DFT results

oxygen on Ru(0001), after 8 L of O2 at 400 K
functional: kinetic Monte Carlo on the mean of r²SCAN and BEEF-vdW
oxygen coverage: 0.46 ML

O hopping along O-Ge(for Si⁴⁺)-NH(for O) in amorphous SiO2, model E (around 31: Si-O-Si 120° and 120°)
functional: PET-MAD (a learned potential)
energy change in the hop: -1.14 eV
migration barrier: 1.81 eV

As_Si defect coordinated to 1 Ge and 3 Si at site 1 in plane 1 of Si₀.₅Ge₀.₅/a-Ti₀.₃₃(Si,Ge)0.67 junction sample 3
functional: r²SCAN (VASP, relaxed)
segregation energy from the bulk: -0.786 eV
shift of the electron barrier: -0.363 eV
volume added by the dopant: 1.32 Å³

a-Ti₀.₅₀Si₀.₅₀/Si interface model 11 with B_Si in plane 3 (site 1, 4 Si in the first shell)
functional: a tunnelling model on r²SCAN (our DFT code, unrelaxed)
log10 of the contact resistivity in Ω cm²: -9.14

insertion of GaH into the H₃Sn–NH₂ bond
functional: CCSD(T) at the basis limit
binding energy of the complex: 52.83 kJ/mol
insertion barrier: -1.07 kJ/mol
reaction energy: -170.67 kJ/mol

In dopant occupying Si site 4 in plane 3 of an amorphous Ti₀.₅₀Si₀.₅₀ contact to Si (1 Ti and 4 Si nearest neighbors, sample 23)
functional: PET-MAD (a learned potential, unrelaxed)
segregation energy from the bulk: -0.268 eV

Ru (11-23) grain boundary (structure 2) with S at interstitial site 1
functional: r²SCAN (our DFT code, relaxing)
segregation energy per defect: -2.98 eV
excess volume: 0.588 Å
specific resistance: 0.7461 fΩ m²

monolayer V/Cu(111) surface with adsorbed oxygen
functional: r²SCAN (VASP)
O adsorption energy at 1/4 ML: -4.98 eV
O adsorption energy from 1/4 to 1/2 ML: -4.76 eV
O adsorption energy from 1/2 to 1 ML: -3.41 eV
upright O vibration at 1/4 ML: 537 cm⁻¹

oxygen on Ni(111) at +2.7% strain
functional: PET-MAD (a learned potential)
O adsorption energy at 1/4 ML: -3.71 eV
O adsorption energy from 1/4 to 1/2 ML: -2.88 eV
O adsorption energy from 1/2 to 1 ML: -1.25 eV
upright O vibration at 1/4 ML: 513 cm⁻¹

a Σ17(410) grain boundary in Cu with C in hole 2 and C for its roomy atom and S for its tight atom
functional: r²SCAN (our DFT code, relaxing)
segregation energy per defect: -1.35 eV
boundary energy: -1.47 J/m²
excess volume: 1.44 Å
specific resistance: 1.255 fΩ m²

Si migration along the Si⁰–Si²⁺–O path at a rough Si(001)/SiO₂ interface (entry 27, Si–Si bond length 2.45 Å, Si–O–Si bond angle 142°)
functional: r²SCAN (VASP, relaxed, arrangements: 3)
formation energy relative to the atom in crystalline Si: 3.18 eV
energy change in the hop: -0.815 eV

insertion of SnHCl into the H₃Sn–NH₂ bond
functional: CCSD(T) at the basis limit
binding energy of the complex: 105.58 kJ/mol
insertion barrier: -12.83 kJ/mol
reaction energy: -103.14 kJ/mol

bismuth diffusion pathway along Si²⁺–O–Si³⁺ bridge 24 (bond angle 152°) at the model B Si(001)–SiO₂ interface
functional: PET-MAD (a learned potential)
formation energy relative to the atom in crystalline Si: 2.68 eV
migration barrier: 0.732 eV

P hopping along O-Ge(for Si⁴⁺)-O at a Si(001)/SiO2 interface, model A (around 28: Si-O-Si 148° and 148°) at +4.0% strain
functional: PET-MAD (a learned potential)
energy change in the hop: 0.119 eV
migration barrier: 1.21 eV

O-covered Be(0001) under a strain of +9%
functional: PET-MAD (a learned potential)
O adsorption energy at 1/4 ML: -5.47 eV
O adsorption energy from 1/4 to 1/2 ML: -6.03 eV
O adsorption energy from 1/2 to 1 ML: -6.32 eV
upright O vibration at 1/4 ML: 325 cm⁻¹

O-covered Ir(111) under a strain of +2.5%
functional: r²SCAN (our DFT code, four layers)
O adsorption energy at 1/4 ML: -2.02 eV
O adsorption energy from 1/4 to 1/2 ML: -1.56 eV
O adsorption energy from 1/2 to 1 ML: -0.939 eV

a Σ19(331) grain boundary in Cu with Si for its tight atom, in a 2-fold cell
functional: PET-MAD (a learned potential)
segregation energy per defect: -0.00271 eV
boundary energy: 0.911 J/m²
excess volume: 0.701 Å

O2 on a monolayer of W on Re(0001), with oxygen at 3/4 ML
functional: HSE06 (our DFT code)
O2 dissociation barrier: 0.23 eV
O2 dissociative adsorption energy: -7.73 eV
work function before O2 arrives: 6.33 eV

Σ3(112) CSL boundary in Cu hosting sulfur in interstitial void no. 1
functional: PET-MAD (a learned potential)
segregation energy per defect: 0.0183 eV
boundary energy: 0.674 J/m²
excess volume: 1.12 Å

form 2 of the Σ13(510) CSL boundary in Cu
functional: LDA (VASP, on a learned potential's structure)
boundary energy: 1.19 J/m²

Ge hopping along Si⁴⁺-NH(for O)-Si⁴⁺ in amorphous SiO2, model G (across 21: Si-O-Si 130°)
functional: PET-MAD (a learned potential)
energy change in the hop: -0.474 eV
migration barrier: 0.0709 eV

B_Si defect coordinated to 3 Ge and 1 Si at site 1 in plane 2 of Si₀.₅Ge₀.₅/a-Ti₀.₅₀(Si,Ge)0.50 junction sample 4
functional: DFT-r2SCAN
volume added by the dopant: -10.6 Å³
energy left once the dopant is taken out: 0.00090 eV
volume change left once the dopant is taken out, in size: 0.37 Å³

O/Rh(111) after exposure to 6 L of O₂ at 450 K
functional: kinetic Monte Carlo on the mean of r²SCAN and BEEF-vdW
oxygen coverage: 0.34 ML

O/W(110) after exposure to 3 L of O₂ at 300 K
functional: kinetic Monte Carlo on BEEF-vdW (VASP)
oxygen coverage: 0.53 ML

Ir Σ11(113) GB (2× supercell) with S substituted at its most open site
functional: PET-MAD (a learned potential)
segregation energy per defect: -0.51 eV
boundary energy: 0.119 J/m²
excess volume: 0.782 Å

O/Zr(0001) after exposure to 100 L of O₂ at 300 K
functional: kinetic Monte Carlo on PET-MAD (a learned potential)
oxygen coverage: 0.91 ML

a-Co₀.₅₀Si₀.₅₀/Si interface model 3 with P_Si in plane 4 (site 1, 4 Si in the first shell)
functional: DFT-r2SCAN
volume added by the dopant: -1.71 Å³
energy left once the dopant is taken out: -0.022 eV
volume change left once the dopant is taken out, in size: 0.45 Å³

phosphorus diffusion along the Si²⁺-O-Si³⁺ bridge (site 19, bond angle 148°) in model B of the SiO₂/Si(001) interface at a strain of -1.2%
functional: HSE06 (VASP, on relaxed structures)
formation energy relative to the atom in crystalline Si: 4.73 eV
energy change in the hop: 0.167 eV

O₂ on Re(0001) with 3/4 ML O*
functional: BEEF-vdW (Quantum ESPRESSO)
O2 dissociation barrier: 0.12 eV
O2 dissociative adsorption energy: -6.42 eV

Ru (10-13) grain boundary with substitutional O at the loose site and substitutional S at the tight site
functional: PET-MAD (a learned potential)
segregation energy per defect: -0.463 eV
boundary energy: -0.0436 J/m²
excess volume: 1.15 Å

O₂ on Os(0001) with 3/4 ML O*
functional: BEEF-vdW (VASP)
O2 dissociation barrier: 0.78 eV
O2 dissociative adsorption energy: -2.07 eV
work function before O2 arrives: 6.37 eV

Σ27(115) grain boundary in Co with H at interstitial sites 1 and 3 and substitutional P at the tight site
functional: DFT-r2SCAN
segregation energy per defect: -0.294 eV
boundary energy: 0.179 J/m²
excess volume: 0.757 Å